When a neutral P vacancy in SrMoNiP2 [I-4m2] (25-atom cell, from the pure elements) is calculated with DFT (r2SCAN), the formation energy is 3.92 eV.
When the V_Zr⁰ defect (site 2 of 2) in hexagonal AlCuZr [P-6m2] (36-atom supercell, elemental reference states) is calculated with PET-MAD-S 1.6 (machine-learned potential), the formation energy is 2.94 eV.